Within HSE06, the point defect C_{O} in polar orthorhombic HfO2 (Pca2_1) (O site with 4 Hf ligands, mean bond length 2.18 Å, net spin moment 1 μB when the charge is -1 and 0 μB when it is -2) (remark: such values missed their lab check) is found to have an emission FWHM at 0 K for electron capture in charge state -1 of 0.50 eV and a photoluminescence linewidth at 0 K for recombination of a valence-band hole with the defect in charge state -2 of 0.48 eV.

The C_{i}–O_{i} complex in 4H-SiC (P6_3mc) (total spin moment of 0 μB in the +2 charge state and 1 μB in the +1 charge state) was studied in r2SCAN (remark: such values missed their lab check), where its emission FWHM at 0 K for electron capture in charge state +2 equals 0.42 eV.

Si on Al's site next to a vacancy of Al in wurtzite AlN (P63mc) (net spin 1 μB at charge -1 and 0 μB at charge -2, in a metastable form at charge -1) was studied in DD-r²SCAN (remark: such values missed their lab check), where its emission FWHM at 0 K for electron capture in charge state -1 equals 0.59 eV and its photoluminescence linewidth at 0 K for recombination of a valence-band hole with the defect in charge state -2 equals 0.52 eV.

Au on C's site in C (Fd-3m) (net spin 3 μB at charge 0 and 2 μB at charge -1) was studied in r2SCAN (remark: such values missed their lab check), where its photoluminescence linewidth at 0 K for recombination of a valence-band hole with the defect in charge state -1 equals 0.18 eV.

Within HSE06, the point defect H_{i} in cubic ZnS (total spin moment of 1 μB in the 0 charge state and 0 μB in the -1 charge state) (remark: one charge is never the lowest (negative U); such values missed their lab check) is found to have an emission FWHM at 0 K for electron capture in charge state 0 of 0.26 eV and a photoluminescence linewidth at 0 K for recombination of a valence-band hole with the defect in charge state -1 of 0.26 eV.

Within r2SCAN, the point defect S_{O} in hafnium zirconium oxide HfZrO4 (Pc) (at an O site coordinated by 1 Hf and 2 Zr (mean distance 2.11 Å), magnetic moment 0 μB in charge state 0 and 1 μB in charge state -1, metastable configuration in charge state 0) (remark: the host also self-traps holes; such values missed their lab check) is found to have a photoluminescence linewidth at 0 K for recombination of a valence-band hole with the defect in charge state -1 of 0.46 eV.

Within r2SCAN, the Cd_{Ga}–V_{Ga} complex in wurtzite GaN (P6_3mc) (total spin moment of 3 μB in the -1 charge state and 2 μB in the -2 charge state) (remark: the spin is unsure; the pair isn't bound at some charges; such values missed their lab check) is found to have an emission FWHM at 0 K for electron capture in charge state -1 of 0.31 eV and a photoluminescence linewidth at 0 K for recombination of a valence-band hole with the defect in charge state -2 of 0.33 eV.